| crystal | space group | theory | nearest neighbours (V–Ru) [Å] | nearest neighbours (Cr–Ru) [Å] |
|---|---|---|---|---|
| V4CrRu5 | #123 | DFT (r2SCAN) | 2.47 | 2.73 |